First-principles data

According to r²SCAN+rVV10, a (100) slab of LiMg6ScO8 (Fm-3m) has a surface formation energy of 1.22 J/m2.

At the DFT (r2SCAN) level, a (001) slab of ordered Hf0.75Zr0.25B (Pmm2) shows a surface formation energy of 1.68 J/m2.

At the DFT (r2SCAN) level, the (100) surface of HfSnGeO6 (P42nm) shows a surface formation energy of 1.33 J/m2.

According to DFT (r2SCAN), a (0001) slab of LiGa7N7H (P3m1) (remark: may be polar) has a surface formation energy of 0.62 J/m2.

According to r²SCAN+rVV10, the (10-1) surface of Sb4Se5S (P21/m) has a surface formation energy of 0.26 J/m2.

According to DFT (r2SCAN), a (100) slab of lithium lutetium silicate (LiLuSiO4) (Pnma) has a surface formation energy of 1.28 J/m2.

At the r²SCAN+rVV10 level, a (301) slab of Sb2TeS2 (Pnma) shows a surface formation energy of 0.20 J/m2.

According to DFT (r2SCAN), a (221) slab of CaPtSi (P2_13) has a surface formation energy of 1.31 J/m2.

According to DFT (r2SCAN), the (10-10) surface of RaPo (P63/mmc) has a surface formation energy of 0.37 J/m2.

At the r²SCAN+rVV10 level, the (11-20) surface of wurtzite InN (P63mc) shows a surface formation energy of 1.72 J/m2.

At the DFT (r2SCAN) level, a (210) slab of osmium disulfide (OsS2) (Pnnm) (remark: may be polar) shows a surface formation energy of 1.62 J/m2.

According to DFT (r2SCAN), a (110) slab of CsVN2 (Immm) has a surface formation energy of 0.16 J/m2.

At the r²SCAN+rVV10 level, a (210) slab of GeIrTe (P2_13) shows a surface formation energy of 0.97 J/m2.

According to DFT (r2SCAN), a (102) slab of bismuth copper oxyselenide (BiCuOSe) (P4/nmm) has a surface formation energy of 0.46 J/m2.

At the DFT (r2SCAN) level, the (001) surface of LiAl3P2S2 (P-4m2) (remark: may be polar) shows a surface formation energy of 1.25 J/m2.

According to DFT (r2SCAN), a (10-12) slab of Pd2Be17 (P-6m2) has a surface formation energy of 1.91 J/m2.